DFT results

Sc-Hf-Ir-Pd compound ScHfIrPd in F4̄3m, No. 216, (110) face, 4.6 Å film by HISS+SOC → calculated energy gap 0.00 eV
ordered Ga₀.₄Al₀.₆N in C2/m, No. 12, (001) face, 9.2 Å film by DFT (r2SCAN) → E_vac − E_CBM 2.85 eV
Sr-Pd-Bi compound SrPd₄Bi₂ in P4₂/mnm, No. 136, (001) face, 10.9 Å film by PET-OMat-S (machine-learned potential) → surface energy per unit area 0.81 J m-2
iridium indium oxide (IrInO₄) in I4₁md, No. 109, neutral Ir vacancy (V_Ir), 24-atom cell, from the pure elements by DFT (r2SCAN) → defect formation energy 6.53 eV